formula & symmetry & theory & remark & ΔE_mix vs. C2/c LiNbO₃ and C2/c NaNbO₃ [meV per atom] \\
\hline
NaLi₃Nb₄O₁₂ & C2 & SCAN & doubtful: it includes the strain energy of another functional's geometry & -13.20 \\
NaLiNb₂O₆ & C2/c & LDA & doubtful: it includes the strain energy of another functional's geometry & -9.240 \\